Simulation summary

DFT-HSE06 run on ferroelectric orthorhombic HfO₂, vacancy–vacancy complex (Vac_Hf–Vac_O), charge -1, spin 1/2, on the O site with 3 Hf at a mean 2.10 Å, about C1 symmetry, nucleus: Hf with 7 O at 2.06 to 2.25 Å, 3.79 Å from the atom with the most spin (remark: this charge is never the stable one; the electron may be partly the host's own; the isotropic part lacks core polarization) finished: isotropic ¹⁷⁷Hf hyperfine coupling a = -5.57 MHz, axial ¹⁷⁷Hf hyperfine coupling b (A∥ = a + 2b) = 1.13 MHz